Calculations on MgBi2O6 [Cmmm] with MACE-MPA-0 (machine-learned potential) yield a shear modulus (Hill average) of 51.14 GPa, a Young's modulus (Hill average) of 133.5 GPa, an energy relative to the P42/mnm order of 45.40 meV/atom, a Poisson's ratio (Hill average) of 0.305, a longitudinal speed of sound in a polycrystal of 4.995 km/s and a transverse speed of sound in a polycrystal of 2.645 km/s.

With SOGGA, we obtain for orthorhombic Cs$_{2}$MgGe [Cmcm] (on the lattice of Cs2MgPb) a shear modulus (Hill average) of 3.07 GPa, a Young's modulus (Hill average) of 7.82 GPa, a Poisson's ratio (Hill average) of 0.273, a longitudinal speed of sound in a polycrystal of 1.732 km/s, a transverse speed of sound in a polycrystal of 0.968 km/s and an elastic Debye temperature of 89.58 K.